According to HSE06 on r²SCAN geometries, the recoil ejection of SiH from the surface of clean Si(100)-p(2×2) buckled-dimer surface after addition of 3.4 H atoms per nm² (whole SiH group kicked along the outward surface normal, 3 Si–Si bonds to the surface, group's Si atom 1.39 Å below the topmost atom, 1.18 nm² cell, 0 K) (remark: the same calculation in r2SCAN missed its lab check on differences between elements' cohesive energies) has a ΔE for removal of neutral SiH to infinity (all atoms frozen) of 7.05 eV.